Compound & System & Method & Remark & Result \\
\hline
amorphous InGaZnO4 quenched at 3 K/ps & In atom (bonded to 5 O at 2.11 to 2.35 Å), non-defective cell, melt-quench realization 1 & r2SCAN with semicore states & such values missed their lab check, which had only other elements; a learned potential made the glass & ¹¹⁵In quadrupolar coupling constant C_Q -222 MHz \\
amorphous SiO2 surface with 4.1 OH groups per nm² & band of the N-C stretch of CH3 bonded to N (mixed with the N-C stretch of CH2 bonded to C and N; skeletal bend at Hf bonded to three N and O; the 2nd highest in wavenumber of 3 such; one mode per cell) at the reacting site after the step O-H* + Hf(NEtMe)4 → O-Hf(NEtMe)3* + HNEtMe, in-plane cell area of 1.5 nm² & r2SCAN+rVV10 & such values missed their lab check in r2SCAN+rVV10; one small patch, and a learned potential made the glass; the product may have lower forms & harmonic frequency ω 1138 cm-1 \\